DFT results

a 3-layer stack of WSe2 in AbA CaC AcA stacking, sites lettered from the bottom, anions in capitals
functional: optB86b-vdW
remark: not checked against measurements
mean electrostatic potential at layer 2's atoms minus layer 1's (from the bottom): 57.7 mV
mean electrostatic potential at layer 3's atoms minus layer 2's (from the bottom): -8.2 mV

3L-WS2 with the stacking sequence AbA CaC AcA, site letters run upward through the stack, cations lowercase and anions uppercase
functional: DFT-LDA
remark: not checked against measurements
mean electrostatic potential at layer 2's atoms minus layer 1's (from the bottom): 89.8 mV
mean electrostatic potential at layer 3's atoms minus layer 2's (from the bottom): -12.2 mV

a 3-layer stack of BN in Ab Bc Cb stacking, sites lettered from the bottom, anions in capitals
functional: DFT-LDA
remark: not checked against measurements
mean electrostatic potential at layer 2's atoms minus layer 1's (from the bottom): 160.8 mV
mean electrostatic potential at layer 3's atoms minus layer 2's (from the bottom): -12.6 mV